First-principles data

formula	system	theory	shortest adsorbate–surface O–Cu distance [Å]	largest adsorption-induced change in C-O bond length [Å]
Me2O adsorbed on bare Cu(111)	coverage 1.14 per nm², intact	r²SCAN+rVV10	2.21	0.018